Compound	Space group	Theory	Result
LiCuSnTe3	P2_1/m, monoclinic	PET-OMAD-S (machine-learned potential)	volume per atom 26.0 A^3/atom
CuInSbSe4	Imma, orthorhombic	GGA-PBEsol	theoretical energy gap 0.00 eV